DFT results

Calculations on SrPdBi2 (Cmcm) with r²SCAN+rVV10 yield a calculated Eg^SOC of 0.00 eV.